DFT results

Formula & Space group & System & Theory & Remark & Result \\
\hline
Y3MnAl3Ge2 & P-62m & neutral Y vacancy, 27-atom cell & DFT-r2SCAN & not the ground state; doubtful & total magnetization of the cell 7.49 μB \\
SrGe2O5 & C2/c & Ga substituting for Ge (6-fold site), 1 in 8 & vdW-DF2 & - & total magnetization of the cell 1 μB; maximum atom-resolved spin moment 0.229 μB \\
monoclinic Ni$_7$Pd$_2$Fe & P2/m & In dopant on a Pd site, 1/6 substitution & DFT-HSE06 & doubtful: the cells may be in different spin or electronic states, so their differences needn't come from the stated change & total magnetization of the cell 29.78 μB \\
monoclinic Al$_3$P$_2$As & Pm & neutral As vacancy (site 1 of 2), 48-atom supercell & DFT-r2SCAN & - & total magnetization of the cell 1 μB; maximum atom-resolved spin moment 0.072 μB \\